Computed values

## α-cristobalite SiO2(101) with 4.9 single silanols per nm², band of the C-C stretch of CH2 bonded to C and O (mixed with the rock of CH2 bonded to C and O; one mode per cell) at the reacting site after the step O-HfCl3* + glycol → O-HfCl2(OCH2CH2OH)* + HCl (earlier: HfCl4 binds at O-H and loses Cl as HCl), 1.6 nm² cell
r2SCAN+rVV10 results
remark: such values missed their lab check in r2SCAN+rVV10; the product may have lower forms
harmonic frequency: 912 cm^-1
harmonic band position after H → D exchange: 759 cm^-1